Computed values

[DFT (r2SCAN)] trigonal Eu1 O6 Sb1 Ti1 (space group No. 149): density ρ = 5.97 g/cm3, cohesive energy = 5.58 eV per atom